We ran r²SCAN on PdAu$_2$Ga$_3$ (Pmc2$_1$) and found that its shear modulus is 38.6 GPa, its Young's modulus is 104 GPa, its Poisson ratio is 0.35, its density is 11.7 g/cm³, its hydrostatic bulk modulus is 118 GPa and its universal anisotropy index is 1.7.
As measured, Sr11InSb9 (Iba2) has a density of 5.086 g/cm³ (orthorhombic, 120 K, X-ray density). We ran r²SCAN+rVV10 on Sr11InSb9 (Iba2) and found that its shear modulus is 23.8 GPa, its Young's modulus is 58.4 GPa, its Poisson ratio is 0.22, its density is 5.04 g/cm³, its hydrostatic bulk modulus is 35.1 GPa and its universal anisotropy index is 0.10.
When CoZr6Br15 (Im-3m) is calculated with r²SCAN+rVV10, the shear modulus is 22.4 GPa, the Young's modulus is 55.0 GPa, the Poisson ratio is 0.22, the density is 4.94 g/cm³, the hydrostatic bulk modulus is 33.3 GPa and the universal anisotropy index is 0.07.
When NaVF$_3$ (Pnma) is calculated with r²SCAN+U, the shear modulus is 31.3 GPa, the Young's modulus is 82.1 GPa, the Poisson ratio is 0.31, the density is 3.57 g/cm³, the hydrostatic bulk modulus is 71.7 GPa and the universal anisotropy index is 0.66.
As measured, DyS2 (tetragonal) has a density of 6.48 g/cm³. We ran r²SCAN on DyS$_2$ (P4/nmm) and found that its shear modulus is 49.0 GPa, its Young's modulus is 126 GPa, its Poisson ratio is 0.29, its density is 6.40 g/cm³, its hydrostatic bulk modulus is 99.9 GPa and its universal anisotropy index is 0.33.
We ran r²SCAN on Ru$_4$AuGa$_5$ (P4/mmm) and found that its shear modulus is 66.2 GPa, its Young's modulus is 178 GPa, its Poisson ratio is 0.35, its density is 11.2 g/cm³, its hydrostatic bulk modulus is 194 GPa and its universal anisotropy index is 0.34.
When SrPt$_4$In$_6$ (I$\bar{4}$2m) is calculated with r²SCAN, the shear modulus is 47.4 GPa, the Young's modulus is 123 GPa, the Poisson ratio is 0.30, the density is 10.4 g/cm³, the hydrostatic bulk modulus is 101 GPa and the universal anisotropy index is 0.19.
We ran r²SCAN on Sr$_2$Rh$_4$IrSn$_3$ (P$\bar{4}$m2) and found that its shear modulus is 35.7 GPa, its Young's modulus is 96.6 GPa, its Poisson ratio is 0.35, its density is 8.86 g/cm³, its hydrostatic bulk modulus is 109 GPa and its universal anisotropy index is 0.07.